Computed values

When monoclinic Cu₂HgGeTe₃S (Cm, monoclinic) is calculated with HSE06 hybrid DFT (remark: doubtful: it includes the strain energy of another functional's geometry), the energy of mixing ΔE_mix (reference states: Cu₂HgGeS₄ and Cu₂HgGeTe₄, both in space group I-42m) is 20.45 meV/atom.